formula	symmetry	system	functional	E(ε) − E(0) [meV atom⁻¹]	axial stress under uniaxial loading (tensile positive) [GPa]
Th<sub>2</sub>N<sub>2</sub>Se	P-3m1, No. 164	uniaxially strained by -2% along [1-100]	r2SCAN	3.769	-2.931
FeSi-type PtAl	-	+3.6% axial strain along [111] at fixed cross-section	MEAM (force field)	14.82	8.368
Rb2ZrCl2Br4	C2/m	-2% uniaxial strain along [010]	PBEsol	1.033	-0.543
monoclinic BeMg3SeTeS2	Cm	+1.6% uniaxial strain along [010]	r2SCAN	1.132	0.945